crystal & case & functional & remark & thickness below which it is more stable than the monoclinic (P21/c) phase (at that phase's density) [nm] \\
\hline
a free film of non-polar orthorhombic (Pbcn) HfO2 & with water at a chemical potential of -1.0 eV from a free molecule's energy at 0 K, from bulk and surface energies alone & one-shot HSE06 on r²SCAN+rVV10 orbitals and geometries & the same calculation in r2SCAN+rVV10 missed its lab check; rough under about 2 nm & 0.99 \\